Compound	Space group	Theory	Calculated E_g [eV]	measured
ordered Mg₀.₅Zn₀.₅O	R3m	PBE0@PBE	4.2	Mg0.5Zn0.5O (alloy): band gap = 4.5 eV (film)
ZnTiSb2	R3m	HSE06	0.0	-